Calculated properties

When LiCaP (space group Pnma, No. 62) is calculated with r²SCAN, the effective mass of electrons is 0.54 m_e.

We ran r2SCAN+rVV10 on potassium bismuth sulfide (KBiS₂) (space group C2/c, No. 15) and found that its effective mass of electrons is 0.42 m_e.

When Hg2P2Se6 (space group R-3) is calculated with r²SCAN, the effective mass of electrons is 0.19 m_e.

We ran GGA-PBE on Cu₃TaSe₃S (space group R3m, No. 160) and found that its effective mass of electrons is 1.20 m_e.

When thortveitite-type scandium pyrogermanate is calculated with r²SCAN, the effective mass of electrons is 2.57 m_e.

We ran r2SCAN+rVV10 on Na₃PbSb₃Te₇ (space group R3, No. 146) and found that its effective mass of electrons is 0.24 m_e.

When CsPb₂Nb₃O₁₀ (space group P4/mmm, No. 123) is calculated with r²SCAN, the effective mass of electrons is 0.47 m_e.

We ran r2SCAN+D4 on GeCN₂ (space group R3̄m, No. 166) and found that its effective mass of electrons is 0.48 m_e.

When AgCrGeS₄ (space group P2/m, No. 10) is calculated with r²SCAN, the effective mass of electrons is 0.99 m_e.

When Na₄LiAlS₄ (space group I222, No. 23) is calculated with r²SCAN, the effective mass of electrons is 0.33 m_e.

We ran r²SCAN on bismuth niobate (BiNbO₄) (space group P2/c, No. 13) and found that its effective mass of electrons is 1.48 m_e.

We ran r2SCAN+rVV10 on Cr2S3 (space group R-3c) and found that its effective mass of electrons is 1.81 m_e.

When SrCdO₂ (space group R3̄m, No. 166) is calculated with r²SCAN, the effective mass of electrons is 0.30 m_e.

When delafossite LaCuO₂ is calculated with r²SCAN, the effective mass of electrons is 0.79 m_e.

When CaSb₂Se₂S₂ (space group R3̄m, No. 166) is calculated with r2SCAN+rVV10, the effective mass of electrons is 0.25 m_e.

We ran r2SCAN+rVV10 on magnesium sulfide (MgS) (space group F4̄3m, No. 216) and found that its effective mass of electrons is 0.29 m_e.

We ran r²SCAN on Na₄BiInO₆ (space group C2, No. 5) and found that its effective mass of electrons is 0.40 m_e.

We ran r²SCAN on aluminum monoxycarbide (Al₂CO) (space group Pmc2₁, No. 26) and found that its effective mass of electrons is 0.33 m_e.

When Sn₄TeSe₃ (space group Pm, No. 6) is calculated with r²SCAN, the effective mass of electrons is 0.20 m_e.

When LaAcO₂Te (space group Cmmm, No. 65) is calculated with r²SCAN, the effective mass of electrons is 0.66 m_e.

We ran r²SCAN on α-SnS (space group Pnma) and found that its effective mass of electrons is 0.23 m_e. Experimentally, it has an electron mass of 0.45 m_e (orthorhombic, density-of-states).

We ran r²SCAN on HgAl₂O₄ (space group Fd3̄m, No. 227) and found that its effective mass of electrons is 0.27 m_e.

We ran HSE06 with spin-orbit coupling where it matters on BeGeN2 (space group Pmc21) (carriers: electrons) and found that its effective mass of electrons is 0.31 m_e.

When SrSnTeO6 (space group P312) is calculated with r²SCAN, the effective mass of electrons is 0.44 m_e.

We ran r²SCAN on MgSnO3 (space group R3c) and found that its effective mass of electrons is 0.33 m_e.

When Ag₂MgGeSe₄ (space group I4̄2m, No. 121) is calculated with r²SCAN, the effective mass of electrons is 0.14 m_e.

When NaBeSb (space group P6₃/mmc, No. 194) is calculated with r²SCAN, the effective mass of electrons is 0.51 m_e.

When TlBiMo₂O₈ (space group Pccm, No. 49) is calculated with r²SCAN, the effective mass of electrons is 0.84 m_e.

When Sr₃(BO₃)P (space group P6₃/mmc, No. 194) is calculated with r²SCAN, the effective mass of electrons is 0.38 m_e.

We ran r²SCAN on SrMn₂N₂ (space group I4/mmm, No. 139) and found that its effective mass of electrons is 0.32 m_e.

We ran r²SCAN on Ca3SnS4 (space group Pmmm) and found that its effective mass of electrons is 0.45 m_e.

When MgBeTe₂ (space group I4̄2d, No. 122) is calculated with r2SCAN+rVV10, the effective mass of electrons is 0.38 m_e.